r2SCAN+rVV10 gives TcN$_{4}$Cl$_{2}$ (I4/mmm, #139) an E$_{form}$ of -0.4 eV/atom.
r2SCAN with spin-orbit coupling gives IrTeBr (P$\bar{3}$m1, #164) a r2SCAN spin splitting at the valence band maximum of 0.000 meV, an α$_{R}$ (VBM, r2SCAN) of 0.00 eV Å, a spin splitting at the bottom of the conduction band with the r2SCAN meta-GGA of 0.000 meV, an α$_{R}$ (CBM, r2SCAN) of 0.00 eV Å and a valence-band-edge valley splitting calculated with r²SCAN of 0.000 meV.
r2SCAN predicts that Ca(ClO$_{4}$)$_{2}$ (Fddd, #70) has a calculated density of 3.02 g/cc, a formation energy with respect to competing phases of 140 meV/atom and an atomization energy per atom of 3.12 eV/atom. In the lab, Ca(ClO4)2 (Pbca) shows a density of 2.65 g/cm³ (298 K).
r2SCAN+U+rVV10 predicts that lithium vanadium chloride (LiV$_{2}$Cl$_{5}$) (C222$_{1}$, #20) has an E$_{form}$ of -1.7 eV/atom.